First-principles data

## an isolated pair of neutral Zr and Hg atoms, lowest electronic state found, the interaction energy over the bare nuclei's repulsion
scalar-relativistic r2SCAN results
remark: not checked against measurements; r2SCAN's free Zr atom has a configuration that isn't the lowest in CCSD(T)
screening function (1.1 Å apart): 0.00410
screening function (1.2 Å apart): 0.00292
screening function (1.3 Å apart): 0.00209
screening function (1.4 Å apart): 0.00152
screening function (1.5 Å apart): 0.00110
screening function (1.6 Å apart): 0.000796

## an isolated pair of neutral Ge and Cs atoms, lowest electronic state found, the interaction energy over the bare nuclei's repulsion
scalar-relativistic r2SCAN results
remark: not checked against measurements
screening function (2.2 Å apart): 0.000138
screening function (2.4 Å apart): 2.91e-05
screening function (2.6 Å apart): -8.3e-05
screening function (2.8 Å apart): -0.000159

## isolated neutral Na–Sn atom pair, lowest electronic state found, the interaction energy over the bare nuclei's repulsion
scalar-relativistic r2SCAN results
remark: not checked against measurements
screening function (1.2 Å apart): 0.00609
screening function (1.3 Å apart): 0.00437
screening function (1.4 Å apart): 0.00319
screening function (1.5 Å apart): 0.00235
screening function (1.6 Å apart): 0.00174
screening function (1.8 Å apart): 0.000897

## isolated neutral Ar–Pb atom pair, lowest electronic state found, the interaction energy over the bare nuclei's repulsion
scalar-relativistic r2SCAN results
remark: not checked against measurements
screening function (0.7 Å apart): 0.0235
screening function (0.8 Å apart): 0.0164
screening function (0.9 Å apart): 0.0117

## isolated neutral Co–As atom pair, lowest electronic state found, the interaction energy over the bare nuclei's repulsion
scalar-relativistic r2SCAN results
remark: not checked against measurements; r2SCAN's free Co atom has a configuration that isn't the lowest in CCSD(T)
screening function (0.9 Å apart): 0.0115
screening function (1 Å apart): 0.00758
screening function (1.1 Å apart): 0.00503
screening function (1.2 Å apart): 0.00332
screening function (1.3 Å apart): 0.00213
screening function (1.4 Å apart): 0.00130

## isolated neutral P–Y atom pair, lowest electronic state found, the interaction energy over the bare nuclei's repulsion
scalar-relativistic r2SCAN results
remark: not checked against measurements
screening function (1.8 Å apart): 0.000228
screening function (2 Å apart): -0.000496
screening function (2.2 Å apart): -0.000834

## an isolated pair of neutral Cd and Lu atoms, lowest electronic state found, the interaction energy over the bare nuclei's repulsion
scalar-relativistic r2SCAN results
remark: not checked against measurements
screening function (1.5 Å apart): 0.000938
screening function (1.6 Å apart): 0.000684
screening function (1.8 Å apart): 0.000369
screening function (2 Å apart): 0.000200
screening function (2.2 Å apart): 0.000102
screening function (2.4 Å apart): 4.05e-05

## an isolated pair of neutral Se and Pd atoms, lowest electronic state found, the interaction energy over the bare nuclei's repulsion
scalar-relativistic r2SCAN results
remark: not checked against measurements
screening function (0.3 Å apart): 0.128
screening function (0.4 Å apart): 0.0804
screening function (0.45 Å apart): 0.0647
screening function (0.5 Å apart): 0.0511
screening function (0.6 Å apart): 0.0332
screening function (0.7 Å apart): 0.0229

## isolated neutral Zn–Rh atom pair, lowest electronic state found, the interaction energy over the bare nuclei's repulsion
scalar-relativistic r2SCAN results
remark: not checked against measurements
screening function (1.3 Å apart): 0.00230
screening function (1.4 Å apart): 0.00154
screening function (1.5 Å apart): 0.00101
screening function (1.6 Å apart): 0.000635
screening function (1.8 Å apart): 0.000184
screening function (2 Å apart): -3.26e-05

## isolated neutral Cr–Co atom pair, lowest electronic state found, the interaction energy over the bare nuclei's repulsion
scalar-relativistic r2SCAN results
remark: not checked against measurements; r2SCAN's free Co atom has a configuration that isn't the lowest in CCSD(T)
screening function (1.4 Å apart): 0.000759
screening function (1.5 Å apart): 0.000426
screening function (1.6 Å apart): 0.000227
screening function (1.8 Å apart): -1.24e-05
screening function (2 Å apart): -0.000197

## an isolated pair of neutral Ag and Au atoms, lowest electronic state found, the interaction energy over the bare nuclei's repulsion
scalar-relativistic r2SCAN results
remark: not checked against measurements
screening function (0.4 Å apart): 0.0616
screening function (0.45 Å apart): 0.0482
screening function (0.5 Å apart): 0.0384
screening function (0.6 Å apart): 0.0254
screening function (0.7 Å apart): 0.0170
screening function (0.8 Å apart): 0.0114

## isolated neutral Na–Ge atom pair, lowest electronic state found, the interaction energy over the bare nuclei's repulsion
scalar-relativistic r2SCAN results
remark: not checked against measurements
screening function (0.45 Å apart): 0.0851
screening function (0.5 Å apart): 0.0697
screening function (0.6 Å apart): 0.0490
screening function (0.7 Å apart): 0.0348
screening function (0.8 Å apart): 0.0237
screening function (0.9 Å apart): 0.0161